First-principles data

AlGaB₂As₄ (space group Pmm2, no. 25) by rVV10 -> minimum optical phonon frequency ω_min at the Γ point (imaginary modes negative) -157.2 cm-1
GaIn₄As₃Sb₂ (space group Cm, no. 8), biaxial ε∥ = +0.8%, (010) plane by PBEsol -> cell volume per atom 29.7 Å³ per atom